Simulation summary

When Li4NaF5 [I4/mmm] is calculated with vdW-DF-cx, the conduction-band effective mass is 0.79 m_0.
When Sn4Se5S3 [Cm, no. 8] ((010) biaxial strain, ε = -1%) is calculated with r²SCAN, the conduction-band effective mass is 0.35 m_0.
We ran MS2 on M'-type yttrium tantalate and found that its conduction-band effective mass is 1.86 m_0.
We ran rev-vdW-DF2 on β-tetraphosphorus pentasulfide (uniaxial [001] strain of +1.5%, laterally clamped) (remark: doubtful) and found that its conduction-band effective mass is 0.81 m_0.
When Bi2S2Te [I41md, no. 109] is calculated with GGA-PBE, the conduction-band effective mass is 1.05 m_0.
We ran r²SCAN on RbScO2 [P63/mmc] and found that its conduction-band effective mass is 0.67 m_0.
We ran revPBE on cubic PbHfO3 [Pm-3m] and found that its conduction-band effective mass is 0.28 m_0.
When Mg2SnGeO4 [Cm, no. 8] (uniaxial [100] strain of -3%, laterally clamped) is calculated with rev-vdW-DF2, the conduction-band effective mass is 1.74 m_0.
When Cs2RbYCl6 [Fm-3m, no. 225] is calculated with WC, the conduction-band effective mass is 1.13 m_0.
When Zn2SnSiO6 [R3, no. 146] ((0001) biaxial strain, ε = +3%) is calculated with GGA-PBE, the conduction-band effective mass is 0.22 m_0.
We ran GGA-PBEsol on ZrSiO4 (zirconium silicate) [P21, no. 4] (in the unit cell of ZrTiO4) and found that its conduction-band effective mass is 1.43 m_0.
When NaTaO3 (sodium tantalate) [Pnma, no. 62] is calculated with GLLB-SC, the conduction-band effective mass is 1.73 m_0.